First-principles data

## ruthenium (Fm-3m), slip by 1/6[11-2] on the (111) plane, beside an intrinsic fault, as in twinning
LDA on r2SCAN geometries results
remark: not checked against measurements
unstable stacking fault energy (also relaxed sideways, relative to the perfect crystal): 255 mJ/m²

## elementary step CF3C(O)CC(CF3)O* + * → CF2C(O)CC(CF3)O* + F* on Rh(211)
r2SCAN+rVV10//rev-vdW-DF2 results
remark: not checked against measurements; the slab's lower magnetic state isn't used
reaction energy (each species adsorbed separately): -0.89 eV